(1 1 0) chalcopyrite lithium indium telluride surface
functional: r2SCAN meta-GGA
surface energy: 0.3 J/m2

hexagonal Na$_{2}$TaH$_{6}$ (P-62m, no. 189)
functional: r2SCAN meta-GGA
density: 4.62 g/cm³
energy above competing phases: -16 meV/atom
cohesive energy: 2.91 eV/atom
states at Fermi level: 0.26 per eV per atom

Se2I2 (Aea2), (102) surface
functional: r²SCAN+rVV10
surface energy: 0.2 J/m2

(1 1 -2) monoclinic Ti$_{4}$N surface (C2/m, no. 12)
functional: r2SCAN meta-GGA
surface energy: 2.1 J/m2

orthorhombic Sr$_{2}$Zn$_{3}$Si (Fmmm, no. 69)
functional: r2SCAN meta-GGA
net magnetic moment: 0.0 μB/atom

Cs6InAs3 (P21/m)
functional: r²SCAN+rVV10
bulk modulus: 18 GPa

(0 1 0) orthorhombic CaGa surface (Cmcm, no. 63)
functional: r2SCAN meta-GGA
work function: 2.7 eV

Fe3Co (P4/mmm), (101) surface
functional: r2SCAN meta-GGA
surface energy: 2.8 J/m2

cubic HfW$_{7}$ (Im-3m, no. 229)
functional: r2SCAN meta-GGA
volume: 16 Å³/atom

tetragonal Cu$_{3}$SbTe$_{4}$ (I-42m, no. 121)
functional: r²SCAN+rVV10
bulk modulus: 57 GPa

(1 1 1) tetragonal Y$_{3}$ZnIn$_{2}$ surface (P4/mmm, no. 123)
functional: r2SCAN meta-GGA
surface energy: 1.1 J/m2

Ti2VO4 (C2221)
functional: r²SCAN+U
calculated band gap: 1.2 eV